Calculated properties

When TlMgUCl6 (space group P-31c) is calculated with r2SCAN+U, the EFG V<sub>zz</sub> (Cl) is -4.58 ×10²¹ V/m², the Cl quadrupolar asymmetry parameter η<sub>Q</sub> is 0.46, the absolute value of eQV_zz/h at the chlorine nucleus is 9.06 MHz and the max. NQR freq. (Cl) is 4.69 MHz.
We ran r2SCAN meta-GGA on orthorhombic Cu<sub>2</sub>NiMg<sub>3</sub> (space group Cmmm) and found that its EFG V<sub>zz</sub> (Ni) is -0.64 ×10²¹ V/m², its Ni quadrupolar asymmetry parameter η<sub>Q</sub> is 0.10, its absolute value of eQV_zz/h at the nickel nucleus is 2.51 MHz, its max. NQR freq. (Ni) is 1.26 MHz, its EFG V<sub>zz</sub> (Cu) is 0.67 ×10²¹ V/m² and its Cu quadrupolar asymmetry parameter η<sub>Q</sub> is 0.04.
When Ti6VBi2 (space group P-62m) is calculated with r2SCAN meta-GGA, the EFG V<sub>zz</sub> (V) is 4.16 ×10²¹ V/m², the V quadrupolar asymmetry parameter η<sub>Q</sub> is 0.00, the absolute value of eQV_zz/h at the vanadium nucleus is 5.23 MHz, the max. NQR freq. (V) is 1.12 MHz, the EFG V<sub>zz</sub> (Bi) is 17.1 ×10²¹ V/m² and the Bi quadrupolar asymmetry parameter η<sub>Q</sub> is 0.00.
We ran r2SCAN meta-GGA on rhombohedral NiMn<sub>3</sub>Ta<sub>2</sub> (space group R-3m) and found that its EFG V<sub>zz</sub> (Ta) is -5.57 ×10²¹ V/m², its Ta quadrupolar asymmetry parameter η<sub>Q</sub> is 0.98, its absolute value of eQV_zz/h at the tantalum nucleus is 427 MHz, its max. NQR freq. (Ta) is 81.9 MHz, its EFG V<sub>zz</sub> (Mn) is -2.03 ×10²¹ V/m² and its Mn quadrupolar asymmetry parameter η<sub>Q</sub> is 0.45.